Computed values

- tetragonal Sr-Hg-In compound SrHg₂In₂ (space group I4/mmm), (100) facet, 4.6 Å thick layer: r²SCAN nearest-neighbor distance averaged over all atoms 3.035 Å, slab thickness d between the centres of the outermost atoms 3.039 Å, separation of the closest pair of atoms 2.948 Å
- tetragonal Ca₂BiF (calcium bismuth fluoride) (space group P4/nmm): HSEsol+SOC calculated smallest valence-to-conduction band gap at the same k-point 1.109 eV, mh* (harmonic average over directions) 0.256 m₀
- USi3 (space group Pm-3m), Hf substituting for U, 25% Hf: r²SCAN electronic DOS in a window of about ±0.4 eV centered on the Fermi energy 0.633 states/eV per atom
- VMoIr10 (space group Imm2): r²SCAN average distance d_avg from V to the 12 nearest atoms 2.716 Å